Simulation summary

compound & symmetry & case & theory & electron affinity [eV] \\
\hline
(110)-oriented CaBiO$_{2}$I surface & Cmcm & film 15.7 angstroms in thickness & r2SCAN+rVV10 & 2.03 \\
(110)-oriented Sr$_{2}$P$_{2}$O$_{7}$ surface & C2/m & film 17.0 angstroms in thickness & N12 & 1.31 \\